{"formula": "monoclinic WP2", "xc": "SOGGA", "near-Fermi-level density of states (DOS, window half-width ≈ 0.2 eV) [states/eV per atom]": 0.293}